Calculated properties

wurtzite CdTe, hole-type charge carriers by HSE06+SOC → Seebeck coefficient at 600 K (doping 1e+18 per cm³) 563 μV/K, Seebeck coefficient at 600 K (doping 1e+19 per cm³) 367 μV/K, Seebeck coefficient at 600 K (doping 1e+20 per cm³) 183 μV/K, Seebeck coefficient at 600 K (doping 1e+21 per cm³) 56 μV/K
K2TiSi6O15 in P-1, triclinic, hole-type charge carriers by HSE06+SOC → Seebeck coefficient at 600 K (doping 1e+18 per cm³) 754 μV/K, Seebeck coefficient at 600 K (doping 1e+19 per cm³) 555 μV/K, Seebeck coefficient at 600 K (doping 1e+20 per cm³) 356 μV/K, Seebeck coefficient at 600 K (doping 1e+21 per cm³) 153 μV/K
Sc3Ir2PdSn3 in P-62m, hexagonal by PBEsol+SOC → phonon energy below which half of the resistivity at 77 K lies 8.7 meV
ZnAl2TeSe3 in P1, triclinic, at 300 K by r2SCAN+rVV10 → lattice thermal conductivity 8.4 W/(m K), isotopically pure lattice thermal conductivity 8.7 W/(m K), lattice thermal conductivity in 100 nm grains 4.1 W/(m K), lattice thermal diffusivity 5.6 mm²/s, isochoric heat capacity 1.49 MJ/(m³ K), heat capacity weighted anharmonic linewidth percent of frequency 0.75
Hf7ZrO16 in P1 by r2SCAN → rms displacement along one axis at 298 K (Hf) 0.053 Å, rms displacement along one axis at 298 K (Zr) 0.054 Å, rms displacement along one axis at 298 K (O) 0.068 Å
AlPSe3S in P1 by r2SCAN+rVV10 → highest phonon frequency 537 cm-1, highest longitudinal phonon frequency at gamma 529 cm-1, mean phonon frequency 227 cm-1, Debye temperature of the mean phonon frequency 436 K, widest phonon gap 35 cm-1, zero point energy 42.2 meV/atom
MgAlO(AsO4) in C2/c, monoclinic by HSE06 → electronic permittivity 2.90, refractive index 1.70, birefringence 0.048, reflectance below the gap 0.067, electronic polarisability 8.29 Å³ per formula unit
Ag3BiS3 in R3c, rhombohedral by r2SCAN → static dielectric constant 15
Cu3TaTeSe2S in Cm, monoclinic by r2SCAN → static dielectric constant 7
yavapaiite-type BaTi(PO4)2 by r2SCAN → volume 14 Å³/atom
Hg2Mo2O7 in P-1, triclinic by r2SCAN → mean on site force constant (Hg) 141 N/m, mean on site force constant (Mo) 744 N/m, mean on site force constant (O) 247 N/m
CaTiVO5 in C2/c, monoclinic by r2SCAN+U and HSE06 → electronic permittivity 4.68, refractive index 2.16, birefringence 0.106, reflectance below the gap 0.135, electronic polarisability 12.9 Å³ per formula unit, highest polar longitudinal frequency 884 cm-1
CdAl4O7 in C2/c, at 300 K by r2SCAN → cubic forces at classical thermal displacements percent of harmonic 14, four phonon percent of heat carrying phonons scattering 5, tunnelling percent of conductivity 7
BiAsTe3 in P21/m, monoclinic by r2SCAN+SOC (remark: The undoped crystal's own electrons and holes change the coefficient by 10 μV/K or more up to 10¹⁸ per cm³ at 300 K, up to 10²⁰ at 600 K and up to 10²⁰ at 900 K, and the second set's often at heavier doping and lower temperature too. Those values, of which some even have their sign reversed, hang on the gap, and on giving electrons and holes the same relaxation time. r2SCAN usually makes a gap too narrow. HSE06 gives these bands a gap of 0.40 eV) → undoped Seebeck coefficient (300 K) -77 μV/K, undoped Seebeck coefficient (600 K) -74 μV/K, undoped Seebeck coefficient (900 K) -65 μV/K
Li2CuW2O8 in P-1, triclinic by r2SCAN and HSE06 → static dielectric constant 14
FeScIrO6 in P-31c, trigonal, at 600 K by r2SCAN+U → frequency below which heat is carried in 100 nm grains (50%) 73 cm-1, frequency below which heat is carried in 100 nm grains (90%) 296 cm-1
ordered CdTe0.5S0.5 in P-4m2, tetragonal by r2SCAN+rVV10 and r2SCAN → elastic constant (C11) 77.8 GPa, elastic constant (C12) 32.7 GPa, elastic constant (C13) 45.5 GPa, elastic constant (C33) 59.9 GPa, elastic constant (C44) 18.7 GPa, elastic constant (C66) 8.7 GPa
LuMoO4Cl in P-1, triclinic, electrons as charge carriers by HSE06+SOC → Seebeck coefficient at 300 K (doping 1e+18 per cm³) -568 μV/K, Seebeck coefficient at 300 K (doping 1e+19 per cm³) -370 μV/K, Seebeck coefficient at 300 K (doping 1e+20 per cm³) -183 μV/K, Seebeck coefficient at 300 K (doping 1e+21 per cm³) -53 μV/K
ordered In0.75Ga0.25P in P-43m, cubic by r2SCAN (remark: signs depend on the cell's orientation) → ions' part of the Pockels coefficient (r41) 0.69 pm/V
C3H5NS2 in P-1 by r2SCAN+rVV10 (remark: without LO-TO splitting) → highest zone-center phonon 3208 cm-1
AuNb(PO4)2 in C2/m, monoclinic by r2SCAN → bulk modulus 14 GPa
Zn2(HPO3)2·5H2O in P-1, triclinic, electrons as charge carriers by r2SCAN+SOC → highest power factor over relaxation time (300 K) 4.2 ×10¹⁰ W/(m K² s), highest power factor over relaxation time (600 K) 11 ×10¹⁰ W/(m K² s), highest power factor over relaxation time (900 K) 16 ×10¹⁰ W/(m K² s)
Cu3GaAl2Se6 in C2, monoclinic by r2SCAN → refractive indices for light polarised (at θ = 1° from z and φ = 180° from x) 2.772, refractive indices for light polarised (along b) 2.773, refractive indices for light polarised (at θ = 89° from z and φ = 0° from x) 2.779
CaCuSb in P63/mmc, hexagonal, hole-type charge carriers by r2SCAN+SOC (remark: The undoped crystal's own electrons and holes change the coefficient by 10 μV/K or more up to 10¹⁹ per cm³ at 300 K, up to 10²⁰ at 600 K and up to 10²⁰ at 900 K, and the second set's often at heavier doping and lower temperature too. Those values, of which some even have their sign reversed, hang on the overlap, and on giving electrons and holes the same relaxation time. r2SCAN can close a real gap. HSE06 gives these bands a gap of 0.11 eV) → highest power factor over relaxation time (300 K) 2.2 ×10¹⁰ W/(m K² s), highest power factor over relaxation time (600 K) 8.4 ×10¹⁰ W/(m K² s), highest power factor over relaxation time (900 K) 16 ×10¹⁰ W/(m K² s)